We ran transition-state theory on r2SCAN+rVV10 on the reaction RuO4 → RuO3* + O* at a full inhibitor layer of hexafluoroacetylacetone (enol) (bound by Hhfac → C5HO2F6* + ½ H2; 2.5 per nm²) on bare Ru(0001) (1.57 nm² cell, gas at 10 Pa) (remark: not checked against measurements; from a constrained structure, not a true saddle; other bonds change too; the rate leaves out the wait in a deeper state, so may be far too fast; the top may be a constrained point on the way into the layer; with estimated vibrations) and found that its log10 of the net rate per site in s⁻¹, ignoring competing reactions (150 °C) is -3.1, its log10 of the net rate per site in s⁻¹, ignoring competing reactions (250 °C) is -2.4 and its log10 of the net rate per site in s⁻¹, ignoring competing reactions (350 °C) is -1.9.
We ran RPBE//r2SCAN+rVV10 on the etch step (*O)2HfF2 + H2O(g) → (*O)HfF2(OH) + *OH (H2O breaking the Hf-O back bond; once the site has reacted with 1 HF; Hf in place of the reacting Si atom; the site also has a dative bond to *OH) on (101) surface of α-cristobalite SiO2 with a single-silanol density of 4.9 nm⁻² (1.63 nm² cell) (remark: r2SCAN+rVV10 missed its lab check on barriers) and found that its activation barrier (from the adsorbed state) is 0.92 eV, its transition-state energy (relative to the separated reactants) is 0.47 eV and its reverse barrier (from an intermediate) is 0.03 eV.
When a slab model of the monoclinic HfO2 (011) surface (P21/c, free-standing, 8 cation layers) (at -3% biaxial strain, bare) is calculated with r2SCAN+rVV10 (remark: not checked against measurements), the effective coordination number in cation layer 1 (counted from the surface, mean of both faces) is 5.1, the effective coordination number in cation layer 2 (counted from the surface, mean of both faces) is 6.1, the effective coordination number in cation layer 3 (counted from the surface, mean of both faces) is 6.7 and the effective coordination number in cation layer 4 (counted from the surface, mean of both faces) is 6.7.
We ran ωB97X-D3(BJ) on gaseous Ru(CO)4(thf) (name: tetracarbonyl(tetrahydrofuran)ruthenium) and found that its largest C-Ru-O angle is 179 degrees.
When an O atom (bonded to 1 In, 1 Ga and 2 Zn at 1.91 to 2.26 Å) in low-density amorphous InGaZnO4 (4.75 g/cm³) (defect-free, quenched sample 1) is calculated with HSE06 on r2SCAN geometries (remark: such values missed their lab check; a learned potential made the glass), the quadrupole coupling C_Q of ¹⁷O is -3.15 MHz.
When an adsorbed Cl atom on the Mo(110) surface (1.8 Cl atoms/nm², most stable site) is calculated with RPBE on rescaled rev-vdW-DF2 geometries (remark: the same calculation in rev-vdW-DF2 missed its lab check on pure metals), the adsorption energy (Cl taken from gaseous HCl minus ½ H2, negative if exothermic) is -1.61 eV.
When Mo(NMe2)4 adsorbed on hydroxylated monoclinic ZrO2(-111), with 4.5 bridging OH per nm² (coverage 0.75 per nm², intact) is calculated with r2SCAN+rVV10 (remark: not checked against measurements; a lower magnetic state wasn't used; at best metastable, as a reacted form is lower in r2SCAN+rVV10; a bond of the surface opens), the adsorption energy (negative if bound) is -1.64 eV.
When the Rh vacancy on fcc Rh(210) (ideal cut) is calculated with RPBE (remark: the same calculation in r2SCAN missed its lab check on pure metals' adatoms; this ideal face wouldn't be stable in equilibrium), the migration barrier (along [001]) is 1.01 eV and the migration barrier (across [001]) is 1.01 eV.
When solid Er(iPr-guan)3 (molecular crystal, space group P-1, 2 formula units per primitive cell) is calculated with rev-vdW-DF2, the density is 1.339 g/cm³.
When Ti(NMe2)4 adsorbed on β-Si3N4(0001) with 6.0 F and 6.0 NH per nm² (coverage 0.67 per nm², intact) is calculated with r2SCAN+rVV10, the net Bader charge on the adsorbate is 0.05 e and the vacuum level shift on adsorption is -0.09 eV.
We ran PBEsol on HSE06 geometries on the point defect Fe_i in α-Al2O3 (#167) (charge +3, spin 1/2, about Ci symmetry, nucleus: Al with 6 O at 1.80 to 2.10 Å, 2.85 Å from the atom with the most spin, mean of 2 alike, the lower in isotropic coupling's size of 2 such) (remark: the isotropic part lacks core polarization) and found that its isotropic ²⁷Al hyperfine coupling a is 3.12 MHz and its axial ²⁷Al hyperfine coupling b (A∥ = a + 2b) is 1.07 MHz.
We ran HISS + transition-state theory with r2SCAN prefactors on oxygen vacancy in amorphous Ga2O3 (180-atom sample no. 2) (remark: a learned potential made the glass; not checked against measurements) and found that its log10 of the defect's diffusivity in cm²/s (charge +2, at 100 °C) is -26.6, its log10 of the defect's diffusivity in cm²/s (charge +2, at 200 °C) is -21.4, its log10 of the defect's diffusivity in cm²/s (charge +2, at 300 °C) is -18.0 and its log10 of the defect's diffusivity in cm²/s (charge +2, at 400 °C) is -15.7.
We ran HSE06-D3(BJ)//r2SCAN+rVV10 on the etch step Br2(g) → Br (on its neighbour Si) + Br (on the site's own Si), with the surface's Si-Si parted (the first reaction of Br2 near the Si-Si back bond of (*Si)2(*SiH)SiH) on Si(100)-(2×1):H with one H on each dimer atom (1.18 nm² cell) (remark: r2SCAN+rVV10 missed its lab check on barriers; another bond may react more easily) and found that its activation barrier (from the adsorbed state) is 0.55 eV, its transition-state energy (relative to the separated reactants) is 0.12 eV, its reverse barrier is 2.87 eV and its overall barrier (largest rise from any state to a later one) is 0.55 eV.
When Cd solute atom at an W lattice site, coherent TB on (112), in W (#229) is calculated with r²SCAN (remark: not checked against measurements), the segregation energy (on the site nearest the fault plane, negative if bound) is -0.171 eV and the segregation energy (on the lowest site near the fault, negative if bound) is -0.455 eV.